Calculated properties

DD-PBE0 on HSE06 geometries gives a lanthanum atom occupying a hafnium lattice site in baddeleyite-type HfO$_{2}$ (charge 0, spin 1/2, about C1 symmetry) a net spin on all the Hf atoms of -0.03 electrons, a net spin on all the La atoms of 0.02 electrons and a net spin on all the O atoms of 1.00 electrons.